Computed values

formula	symmetry	method	result
AuVSe₃	P2₁/m	r²SCAN+rVV10	atomic volume 22.1 A^3/atom
BaBe(BF₄)F₃	P2₁	r²SCAN	K0 37 GPa
Sr₂CoSe₄	Pc	r²SCAN	enthalpy of formation -1.44 eV atom⁻¹
MnPd2Pt2	C2/m	r²SCAN	shear modulus μ 68 GPa; modulus of elasticity in tension 182 GPa
ScAgC	F-43m	r²SCAN	mass density 6.32 g/cc; energy above the lowest-energy combination of other phases 463 meV per atom; E_coh per atom 4.78 eV atom⁻¹
Nb₂B₃S	P3̄m1	r²SCAN	calculated E_gap 0.00 eV
Li2BeF4	R-3	r²SCAN+rVV10	shear modulus μ 18 GPa; modulus of elasticity in tension 49 GPa
Sr₃LaZrNb₃O₁₂	C2/c	r²SCAN	mass density 5.98 g/cc; energy above the lowest-energy combination of other phases 75 meV per atom; E_coh per atom 6.60 eV atom⁻¹; density of states at the Fermi level 0.22 per eV per atom
Li3B4O6N	R3	HSE06	calculated Eg^dir 8.96 eV
Zn₇Fe₂₂O₄₀	P1	r²SCAN+U	shear modulus μ 71 GPa; modulus of elasticity in tension 189 GPa
CrSBr	P3̄m1	r²SCAN+rVV10	enthalpy of formation -1.02 eV atom⁻¹
Au2Bi	Fd-3m	r²SCAN	enthalpy of formation 0.02 eV atom⁻¹
Ti₇MnC₈	Fm3̄m	r²SCAN+Gutzwiller	DFT+Gutzwiller mass renormalization 1.12; √⟨m_z²⟩ on the most magnetic site (DFT+Gutzwiller) 1.79 Bohr magnetons
Cu₂GaS₃	Cc	r²SCAN	shear modulus μ 32 GPa; modulus of elasticity in tension 85 GPa
HfTi₅Cr₆Ge₆	Amm2	r²SCAN	shear modulus μ 88 GPa; modulus of elasticity in tension 212 GPa
AgAlF₅	C2/c	r²SCAN	atomic volume 12.5 A^3/atom